{"compound": "Co1 Cu1 Ni1 Sn2", "space_group": "P3m1", "system": "-1% isotropic strain within the (11-20) plane", "method": "DFT (PBEsol)", "lowest optical phonon at the zone centre (negative if imaginary) [cm⁻¹]": 106.8}
{"compound": "TlYTe2", "space_group": "R3m", "method": "HSE06 hybrid DFT", "energy of formation [eV/atom]": -1.25}
{"compound": "Ca2Cu3Sb", "space_group": "R-3m", "method": "TM", "volume [Å³/atom]": 18.6}
{"compound": "Al4 As2 In1 Sb3", "space_group": "Cm", "system": "-1% strain applied along the [010] axis", "method": "DFT (PBEsol)", "volume [Å³/atom]": 27.2}